## β-HfMo2O8 (C2/c), -2% biaxial strain in the (001) plane
PET-MAD-S 1.6 (machine-learned potential) results
elastic strain energy: 6.851 meV atom⁻¹
average in-plane stress (tensile positive): -4.431 GPa

## Be2Hg2STe3 (Pmm2), -2% biaxial strain in the (001) plane
optB86b-vdW results
elastic strain energy: 4.434 meV atom⁻¹
average in-plane stress (tensile positive): -1.365 GPa